Simulation summary

Rh2Sr3S7 in I4/mmm; PBEsol; ρ_calc 4.649 g/cm3; mean nearest-neighbor separation 2.517 angstrom; a-axis length 4.473 angstrom; c-axis length 24.74 angstrom; average distance from the Rh site to its 5 nearest neighbors 2.313 angstrom